{"formula": "trigonal ordered Cd0.125Zn0.875S0.875Se0.125", "sg": "#156", "xc": "SCAN", "remark": "doubtful: it includes the strain energy of another functional's geometry", "formation enthalpy [eV atom⁻¹]": -0.89}
{"formula": "tetragonal Al4MnPd5", "sg": "#123", "xc": "PBEsol", "remark": "not the ground state; doubtful", "DOS near EF (about ±0.2 eV) [states/eV per atom]": 0.397}